Simulation summary

spinel In<sub>2</sub>O<sub>4</sub>Zn in Fd-3m / r²SCAN / mean phonon frequency (Zn): 168 cm-1 / mean phonon frequency (In): 180 cm-1 / mean phonon frequency (O): 429 cm-1